Computed values

orthorhombic Co1 Fe5 Pt6 in Cmmm, orthorhombic; PET-OMat-S (machine-learned potential); ΔH_f -0.2 eV atom⁻¹
Hf2TiAl3C2 in P3m1; PBEsol; D_calc 7.208 g cm⁻³; average nearest-neighbour interatomic distance 2.321 Å; cell parameter a 3.075 Å; c lattice constant 14.34 Å; ⟨d_NN⟩ (Al site, 3-fold coordination) 2.067 Å